Formula & Symmetry & Case & Theory & Remark & Result \\
\hline
CaBi2O6 & P-31m & - & HSE & - & calculated min. direct gap 3.082 eV; hole effective mass (harmonic mean over directions) 3.862 m₀ \\
Ti4BiN2S & P-6m2 & Sn substituting for Ti (site 1 of 2), 1 in 16 & AM05 & doubtful: it includes the strain energy of another functional's geometry & substitution energy 6.06 eV \\